Calculated properties

amorphous Zr2Al2O7, Ti on Zr's site, mean over sites
functional: DFT-HSE06
remark: this method failed its lab check; a learned potential made the glass
(0/1-) level relative to the valence band maximum: 3.57 eV
(0/1-) level's depth below the conduction band minimum: 1.71 eV